Calculated properties

* SiON wet-etch step in which HF and H3O⁺ jointly cleave the Si-O bond of the model cluster Si(NHSiH3)2(OH)-OSiH3 in water, 3 more waters included explicitly, 1 mol dm⁻³ etchant with its components already associated, proceeds associatively: ωB97M-V/SMD//B3LYP-D4 (remark: this method missed its lab check) Int3 adduct free energy vs. free reactants (25 °C) -39.5 kJ mol⁻¹, ΔG(INT4) vs. separated reactants (adduct, 25 °C) -10.9 kJ mol⁻¹, relative Gibbs energy of transition state 5 (Si–O scission, 25 °C, separated reactants = 0) 1.2 kJ mol⁻¹, product-complex free energy at 25 °C, referenced to the free reactants -22.7 kJ mol⁻¹
* pseudomorphic Ta on Hf(0001): r2SCAN+rVV10 lower in-plane principal strain of the pseudomorphic layer, reference its own bcc (110) (tensile +) -3.3 %, maximum principal misfit strain against its own bcc (110) plane (positive in tension) 18.5 %, pseudomorphic biaxial strain against an fcc (111) layer at unchanged atomic volume (positive if stretched) 8.6 %
* amorphous Ga-Zn oxide (Ga:Zn = 1:1), Zn atom (bonded to 4 O; 3.50 Å from the defect) at an O vacancy holding one H (charge +1; as H on metal; the missing O was bonded to 1 Ga and 3 Zn; nearest metals Zn at 1.7 Å, Zn at 1.8 Å, Zn at 2.6 Å, Ga at 3.2 Å and Ga at 3.2 Å): HSE06 on r2SCAN geometries (remark: such values missed their lab check; a learned potential made the glass; includes a lasting rearrangement of the glass) ⁶⁷Zn quadrupole coupling C_Q (eQV_zz/h) 20.7 MHz
* gas-phase reaction Pt(dmap)2 + H2O → Pt(OH)(dmap) + Hdmap, dmap: 1-dimethylamino-2-propoxo: transition-state theory on PBE0-D3(BJ) (remark: not checked against measurements; the saddle lies below the separated products; the barrier from the reactants' complex may be much higher) log10 of the reaction frequency per molecule (s⁻¹) in 100 Pa of co-reactant at 200 °C -9.1, log10 of the reaction frequency per molecule (s⁻¹) in 100 Pa of co-reactant at 300 °C -6.1, log10 of the reaction frequency per molecule (s⁻¹) in 100 Pa of co-reactant at 400 °C -4.8
* adsorbed CH3CCH on N/Ti-terminated TiN(100): r2SCAN+rVV10//rev-vdW-DF2 (remark: the same calculation in rev-vdW-DF2 missed its lab check) adsorption energy ΔE_ads (exothermic negative) -0.77 eV, ΔE_form (ref. CH4(g) and H2(g)) 4.54 eV
* monoclinic ZrO2 (P21/c) alloyed with Y and Nb at 6.25% and 6.25% of the metal sites, respectively, fully relaxed Zr28Y2Nb2O64 supercell, one special quasi-random structure: r2SCAN+rVV10 average clamped static dielectric constant 20.7, smallest principal component of the clamped static dielectric tensor 16.5, second-largest principal static permittivity at constant strain 21.9, largest principal static εr at constant strain 23.5
* tetragonal BaTiO3 (P4mm), Ta on Ba's site: r2SCAN (remark: the perfect host is probably unstable at 0 K) Ta–O nearest-neighbour bond length for charge +3 1.91 Å, Ta displacement from the ideal lattice site, charge state +3 0.96 Å, Ta–O nearest-neighbour bond length for charge +2 1.92 Å, Ta displacement from the ideal lattice site, charge state +2 0.98 Å
* gas-phase dissociative ionization e⁻ + Si(nBu)Cl2 → Si(nBu)Cl + Cl⁺ + 2 e⁻: PBE0-D3(BJ)//ωB97X-D3(BJ) (remark: not checked against measurements) minimum energy thermochemically required for the reaction at 0 K 16.49 eV
* clean Si(001)-2x1, reaction H2O(g) → OH* + H* (dissociative adsorption) at the two atoms of one dimer (bare Ge and bare Ge), in-plane supercell area 2.36 nm²: rev-vdW-DF2//r2SCAN+rVV10 (remark: r2SCAN+rVV10 missed its lab check on barriers) apparent activation energy (TS relative to the separated reactants) 0.30 eV, ΔE‡_rev 1.28 eV
* an adatom of Pd on free-standing monolayer h-BN: rev-vdW-DF2 (remark: such values missed their lab check) (+/0) thermodynamic transition level above the valence band edge -0.27 eV, CTL (+1/0) w.r.t. vacuum -6.24 eV
* clean C54-TiSi2(001), reaction [C4H9S]* + Hf(NMe2)4 → NMe2* + [C4H9S]Hf(NMe2)3 (Hf(NMe2)4 = tetrakis(dimethylamido)hafnium) at a full inhibitor layer of butanethiol (bound by BuSH → C4H9S* + H*; 5.1 per nm²), less one molecule per cell,, in-plane cell area 1.57 nm²: r2SCAN+rVV10 (remark: not checked against measurements; from a constrained structure, not a true saddle; the slab has a lower form; the true top may be higher) apparent barrier (transition state vs. separated reactants) 1.34 eV, activation energy from the adsorbed state 2.03 eV
* AlN, Os replacing Al (Os_Al), lowest formation energy configuration for each q: HSE06 (remark: not checked against measurements) thermodynamic transition level ε(+1/0) relative to the valence band maximum at a hydrostatic volumetric strain of -1.5% 3.211 eV, thermodynamic transition level ε(+1/0) relative to the valence band maximum at a hydrostatic volumetric strain of +1.5% 3.179 eV, Fermi level above EV at which the stable charge state changes between +1 and 0, with -2% biaxial strain in the (001) plane 3.458 eV, Fermi level above EV at which the stable charge state changes between +1 and 0, with +2% biaxial strain in the (001) plane 2.921 eV, defect level E(+1/0) − Ev in the most stable orientation, uniaxially stressed along [100] to -1% strain 3.208 eV, defect level E(+1/0) − Ev in the most stable orientation, uniaxially stressed along [100] to +1% strain 3.120 eV